Computed values

Task: estimate the r2SCAN result for monoclinic LaAlTe$_{2}$ [Pm] (-3.6% uniaxial strain along [001]).
Answer: E(ε) − E(0) 12.00 meV atom⁻¹ and uniaxial stress σ (positive in tension) -3.686 GPa

Q: What does r2SCAN give for tetragonal AgAl$_{3}$As$_{2}$Te$_{2}$ [P$\bar{4}$m2] (-0.8% biaxial strain in the (100) plane)?
A: The E(ε) − E(0) is 1.257 meV atom⁻¹ and the mean in-plane stress (negative in compression) is -0.955 GPa.

Task: estimate the LDA result for orthorhombic RbSc$_{2}$Cl$_{7}$ [Cmmm] (+1.5% biaxial strain in the (001) plane).
Answer: E(ε) − E(0) 3.888 meV atom⁻¹ and mean in-plane stress (negative in compression) 1.642 GPa

Task: estimate the EAM (force field) result for tetragonal TiCoAl [I4mm] (-1.5% uniaxial strain along [001], other dimensions held) (remark: doubtful: it relaxed to a cell whose proportions differ from the given one's by over 8%).
Answer: E(ε) − E(0) 1.328 meV atom⁻¹ and uniaxial stress σ (positive in tension) -2.002 GPa

Task: estimate the PET-MAD-S 1.6+D3(BJ) (machine-learned potential) result for monoclinic Ta$_{3}$Nb$_{3}$As$_{3}$Sb$_{2}$P [C2] (-1.5% biaxial strain in the (001) plane).
Answer: E(ε) − E(0) 10.06 meV atom⁻¹ and mean in-plane stress (negative in compression) -6.098 GPa

Task: estimate the MEAM (force field) result for CsCl-type NiMn (+4.5% uniaxial strain along [111], other dimensions held).
Answer: E(ε) − E(0) 18.11 meV atom⁻¹ and uniaxial stress σ (positive in tension) 10.40 GPa

Q: What does LDA give for tetragonal BaPt$_{2}$As [I$\bar{4}$2d] (-2% uniaxial strain along [110])?
A: The E(ε) − E(0) is 1.325 meV atom⁻¹ and the uniaxial stress σ (positive in tension) is -0.808 GPa.

Task: estimate the SevenNet-l3i5+D3(BJ) (machine-learned potential) result for trigonal Al$_{3}$B$_{3}$As$_{4}$Sb$_{2}$ [P3m1] (+1.5% biaxial strain in the (0001) plane, other dimensions held).
Answer: E(ε) − E(0) 3.975 meV atom⁻¹ and mean in-plane stress (negative in compression) 2.158 GPa